## monoclinic indium gallium zinc oxide in P2/m, Mg–O complex (Mg$_{Zn}$–O$_{i}$), row-type Ga/Zn arrangement, net charge: +2, defect symmetry: C1
RPBE at r2SCAN's lattice results
shortest O–O bond length at the defect: 1.444 Å
mean separation of the defect's magnesium atom from 3 neighbouring oxygen atoms: 1.934 Å

## gaseous Zn2Cl4 in the saturated vapor over solid ZnCl2, framework structure, space group P21/c, 12 formula units per primitive cell
rev-vdW-DF2 results
remark: this method missed its lab check on differences between like compounds; melting and decomposition are ignored; this functional's sublimation energies depend on the pseudopotentials
mole fraction at the temperature giving a vapor pressure of 1 Torr: 0.0028

## Pca2₁ ZrO$_{2}$ with 12.5% Bi on cation sites, compensated by vacancies on 3.12% of O sites, unstressed, one Zr$_{28}$Bi$_{4}$O$_{62}$ special quasi-random structure, single-domain, long axis labelled 1, positive 3 along the polarization relative to the fluorite parent phase
DFT (r2SCAN) results
remark: not checked against measurements
elastic tensor component C$_{11}$: 257 GPa
elastic tensor component C$_{22}$: 312 GPa
elastic tensor component C$_{33}$: 316 GPa
elastic tensor component C$_{23}$: 109 GPa
elastic tensor component C$_{13}$: 80 GPa
elastic tensor component C$_{12}$: 107 GPa

## Hf$_{0.5}$Zr$_{0.5}$O$_{2}$:Al,Ta (3.12 and 3.12 cat%, respectively) in the monoclinic P21/c phase, unstressed, disorder represented by a single Hf$_{15}$Zr$_{15}$AlTaO$_{64}$ quasirandom cell
r2SCAN+rVV10 results
remark: not checked against measurements
VRH bulk modulus: 185 GPa
arithmetic mean of the Voigt and Reuss shear moduli: 96 GPa

## addition OsO$_{4}$(g) + H$_{2}$O(g) → OsO$_{3}$(OH)$_{2}$(g)
CCSD(T)//ωB97X-D3(BJ) results
remark: not checked against measurements; its basis overbinds saddles with such heavy atoms, so the barrier is probably too low
ΔH‡ (298 K, singlet path, vs. separated reactants): 111.7 kJ/mol

## Sn on Ga's site with added H near the interface of amorphous SiO2 on amorphous InGaZnO4 (model 2), 6.3 Å into the amorphous InGaZnO4 from interface 1
hybrid DFT (HSE06) results
remark: one site in one model; not checked against measurements
E$_{b}$(H) referenced to H interstitial 5.0 Å inside a-InGaZnO$_{4}$, bound > 0, E$_{F}$ = E$_{V}$ of a-InGaZnO$_{4}$: 0.56 eV
E$_{bind}$ (> 0 if bound) relative to interstitial H 5.0 Å into amorphous InGaZnO$_{4}$, E$_{F}$ at CBM (a-InGaZnO$_{4}$): 0.56 eV

## a-In–Ga–Zn–O with cation ratio In:Ga:Zn = 1:4:1, metal with a share of the trapped electrons at interstitial H (charge -1; with two electrons trapped on metals)
LAK on r2SCAN geometries results
remark: such values missed their lab check, which had only other elements; a learned potential made the glass; some sites may ionize in a larger cell; most sites include a lasting rearrangement of the glass; most sites are probably less stable than at charge +1
9-site mean of the magnitude of C_Q = eQV_zz/h for In-115 where the atom in question is In: 338 MHz
min abs(C_Q) for ¹¹⁵In over 9 sites where that atom is In: 175 MHz
maximum magnitude of the ¹¹⁵In quadrupolar coupling constant C_Q over 9 In sites: 505 MHz
SD (1σ) of abs(C_Q) for ¹¹⁵In over 9 In sites: 98 MHz

## P in place of one W atom 3.1 Å below the Si-terminated tetragonal WSi2(112) surface
rev-vdW-DF2 results
remark: this method missed its lab check on pure metals; metastable, as a structure with a displaced host atom lies lower
substitution energy of P for W (P referenced to gas-phase PH$_{3}$ minus 3/2 H$_{2}$, W to solid W): 2.94 eV
energy change on moving the impurity to this site from an equivalent site 5.1 Å below the surface: -0.61 eV

## dissociative ionization of gaseous CoF$_{2}$(OH) to CoF$_{2}$⁺ + OH + 2e⁻ by electron impact
ωB97M-V//ωB97X-D3(BJ) results
remark: not checked against measurements
thermochemical reaction threshold ΔE(0 K): 13.26 eV

## wurtzite BeO in P63mc, interstitial H, charge +1, no free-carrier scattering, 1e20 defects/cm³
r2SCAN + T-matrix and Boltzmann transport results
remark: this method missed its lab check on dopants that give free carriers; the defect's scattering is probably a little low; rough, as an atom is too loosely held to be harmonic
avg. phonon-defect scattering rate (ΔIFC only, f = 3 THz): 14 ns⁻¹
avg. phonon-defect scattering rate (ΔIFC only, f = 4 THz): 100 ns⁻¹
avg. phonon-defect scattering rate (ΔIFC only, f = 6 THz): 230 ns⁻¹
avg. phonon-defect scattering rate (ΔIFC only, f = 8 THz): 89 ns⁻¹
avg. phonon-defect scattering rate (ΔIFC only, f = 12 THz): 84 ns⁻¹
avg. phonon-defect scattering rate (ΔIFC only, f = 16 THz): 140 ns⁻¹

## one Ni atom on free-standing monolayer 1H-WSe2 with one Se vacancy in the upper face
HSE06+rVV10 on r2SCAN+rVV10 geometries results
remark: not checked against measurements; the path crosses beside the opening
activation energy for passing through the sheet from above, starting from the landing site: 3.05 eV
out-of-plane diffusion barrier across the sheet from the bottom side, from the landing site: 1.22 eV

## [Hf(SO$_{4}$)$_{2}$(H$_{2}$O)$_{4}$](aq), dodecahedral, singlet, ligand bound by 4 sulfuryl O; ligand, in any protonation state: sulfate
ωB97M-V/SMD//B3LYP-D4 with 12 explicit outer waters results
total charge on the outer waters from IAO population analysis: 0.32 e

## gas-phase dissociative electron attachment e⁻ + ScEtCl2 → ScCl2 + C2H5⁻
PBE0-D3(BJ)//ωB97X-D3(BJ) results
remark: not checked against measurements
thermochemical reaction threshold ΔE(0 K): 3.28 eV

## ML GeSe (structure type: SnS), with -2% strain applied along zigzag at constant armchair lattice parameter, initialized polar and then relaxed
DFT (r2SCAN) results
remark: not checked against measurements; the polarization's branch is taken from another method
in-plane P_2D: 533 pC/m
Z$_{eff}$ per metal atom over its polar displacement: 4.6 e

## near-interfacial oxygen vacancy in the Al$_{2}$O$_{3}$/Al$_{0.25}$Ga$_{0.75}$N(0001) system, 0.8 Å into the amorphous Al2O3 from interface 1, the Ga face, (0001), of Al0.25Ga0.75N against Al2O3, total charge 0, reaction: the O vacancy + H2 → 2 H on its cations
RPBE results
remark: one path at one site in one model; an end point may not be fully relaxed; more than one step, with one saddle converged; not checked against measurements
forward reaction barrier: 0.66 eV

## non-crystalline In-Zn oxide of metal composition In:Zn = 1:3, O atom (bonded to 1 In and 3 Zn; 3.24 Å from the defect) at interstitial H (charge +1; as a hydroxyl; nearest metals Zn at 2.4 Å, Zn at 2.5 Å, Zn at 2.5 Å, Zn at 2.5 Å and In at 2.6 Å)
LAK on r2SCAN geometries results
remark: such values missed their lab check; a learned potential made the glass
¹⁷O quadrupole coupling C_Q (eQV_zz/h): -2.99 MHz